- atomic H adsorbed on bare C54-TiSi2(001), at an adsorbate coverage of 0.64 per square nanometre: RPBE (remark: the thin slab distorts; the surface is metastable, as it has a lower form) shortest bond from adsorbate H to surface Ti 2.02 Å
- atomic H adsorbed on bare TiN(100), coverage 0.86 per nm²: rev-vdW-DF2 shortest bond from adsorbate H to surface Ti 1.77 Å
- BH3 adsorbed on hydroxylated anatase TiO2(001), with 4.7 terminal OH per nm², coverage 0.78 per nm², intact: r2SCAN+rVV10 (remark: the real surface's reconstruction is left out; at best metastable, as a reacted form is lower in r2SCAN+rVV10) shortest bond from adsorbate H to surface Ti 1.95 Å, shortest bond from adsorbate B to surface O 1.53 Å, largest change in B-H bond length on adsorption 0.079 Å